| crystal | space group | case | functional | mean radial shift ⟨Δr⟩ of the defect's first neighbours (negative if inward) [Å] | maximum atomic displacement in the host lattice [Å] |
|---|---|---|---|---|---|
| Ge2NiSr | R-3m, No. 166 | neutral strontium monovacancy, 32-atom supercell | r2SCAN | -0.062 | 0.072 |
| Ge3Si4 | I-4m2, No. 119 | neutral silicon monovacancy (site 2 of 4), 28-atom supercell | r2SCAN | -0.169 | 1.121 |
| Ni2AgCuAl6 | P3m1 | neutral Al-on-Ni antisite (site 1 of 2), 40-atom cell | r2SCAN | 0.085 | 0.193 |
| Hf3NiSb2Zr3 | P31m, No. 157 | neutral zirconium on the hafnium site, 27-atom supercell | r2SCAN | 0.007 | 0.018 |